Simulation summary

Ba₂ThSb₂O in Immm was studied in r2SCAN+rVV10, where its volume equals 33.5 Å3/atom.

Y₆MoSb₂ in P6̄2m was studied in DFT (r2SCAN), where its volume equals 28.1 Å3/atom.

The (010) surface plane of CdZn₃O₄ in Pmn2₁ was studied in r2SCAN+rVV10, where its valence band maximum below the vacuum level equals 5.62 eV.

NbO₂ in P2₁/c was studied in hybrid DFT (HSE06), where its calculated E_gap equals 1.18 eV. Measurements on NbO2 (I41/a) find a band gap of 0.88 eV.

Within DFT (r2SCAN), the (110) surface plane of Mn₆SiB₂ in Immm is found to have a work function Φ of 4.52 eV.

Within DFT (r2SCAN), GaAl₇O₁₂ in R3̄ is found to have a formation energy from the elements of -3.15 eV atom⁻¹.

Within r2SCAN+U, Fe₂VO₄(AsO₄) in Amm2 is found to have a largest local moment of 3.97 μB, a μ_0M_s of 0.00 T and an energy of the lowest non-ferromagnetic order relative to the ferromagnetic state of -28 meV per magnetic atom.

NbS₃-I was studied in r2SCAN+D4, where its formation energy from the elements equals -0.96 eV atom⁻¹.

The (011) surface of HfTiO4 in P2/c was studied in DFT (r2SCAN) (remark: perhaps lowered by a distortion), where its surface energy γ equals 1.58 J/m2.

Within r2SCAN+rVV10, the (511̄) surface plane of Sc₈Co₂Ru in C2/m (spin-unpolarized) is found to have a surface energy γ of 1.57 J/m2.

The (107) surface plane of La₆Zn₂O₆Te₂Se₃ in I4̄m2 was studied in DFT (r2SCAN) (remark: may be polar), where its surface energy γ equals 0.79 J/m2.

Na₂Sr₄(O₂)₅ in C2/c was studied in DFT (r2SCAN), where its volume equals 14.1 Å3/atom.

Mn2AlC in P63/mmc was studied in DFT (r2SCAN), where its shear modulus G equals 111 GPa and its E-modulus equals 271 GPa.

The H interstitial in Zn₂Be₈PoTe₉ in P1 was studied in r2SCAN+rVV10, against HSE06's band edges, where its deepest defect level measured from the nearest band edge equals 0.80 eV, its depth of the donor charge transition level from the CBM equals 1.79 eV, its acceptor level position above Ev equals 0.80 eV and its defect formation energy of interstitial hydrogen in the +1 charge state for EF at the top of the valence band equals 1.41 eV.

α-SnWO₄ was studied in DFT (r2SCAN), where its high-frequency dielectric constant ε∞ (r2SCAN) equals 6.39.

SrLaInS4 in Pnma was studied in r2SCAN+rVV10, where its bulk modulus K equals 65 GPa.

Within DFT (r2SCAN), Ta₂ReAu in P4/nmm is found to have a volume of 16.8 Å3/atom.

Within r2SCAN+rVV10, the H interstitial in CaSc₇In₈Te₁₆ in P1̄ is found to have a binding energy Eb of one inserted H atom of -1.08 eV, a change in cell volume induced by one extra hydrogen atom of -10.7 Å^3 and a change in total magnetic moment of the cell on adding one H atom of 0.00 μB.

Within DFT (PBEsol), Ta₂IrC₂ in I4/mmm is found to have a ρ of 16.28 g/cm3, a formation energy ΔEcp relative to the most competing phases of 94 meV per atom and a density of states at the Fermi level of 0.59 per eV per atom.

Within r2SCAN+rVV10, the (302) surface of CsThCuPo3 in Pnma is found to have a surface energy γ of 0.31 J/m2.

Ni₂₆IrPt₄AuGe₃₀BSb in Pm was studied in DFT (r2SCAN), where its ρ equals 9.34 g/cm3, its formation energy ΔEcp relative to the most competing phases equals 42 meV per atom, its cohesive energy equals 4.62 eV atom⁻¹ and its density of states at the Fermi level equals 0.29 per eV per atom.

ZnSbAsO6 in P42nm was studied in r2SCAN+rVV10, where its formation energy from the elements equals -1.53 eV atom⁻¹.

La4Y8Ni8Cu4Si20SeS3 in Fmm2 was studied in DFT (r2SCAN), where its ρ equals 5.47 g/cm3, its formation energy ΔEcp relative to the most competing phases equals 37 meV per atom, its cohesive energy equals 5.28 eV atom⁻¹ and its density of states at the Fermi level equals 0.24 per eV per atom.

Within the study of a defect (r2SCAN+rVV10, against HSE06's band edges), the H interstitial in CuGaTe₂ in Pna2₁ is found to have a defect formation energy (DFE) with EF at the center of the band gap, under defect-favoring growth conditions of 1.63 eV.